| formula | case | functional | remark | min. Si-Co bond distance [Å] | maximum Si–Co bond length [Å] | Si-Si bond length (min) [Å] | max. Si-Si bond distance [Å] | Si(surface)-O(adsorbate) bond distance [Å] |
|---|---|---|---|---|---|---|---|---|
| clean CoSi2(111) with the surface stacking sequence Si/Co/Si | surface Si atom (bonded to 3 Co and 2 Si, and to O of the adsorbate; level with the adsorbate-free surface's top heavy atom) beside intact adsorbed COS, surface concentration Γ = 0.91 nm⁻² | r2SCAN+rVV10 | at best metastable, as a reacted form is lower | 2.22 | 2.32 | 2.55 | 2.60 | 1.78 |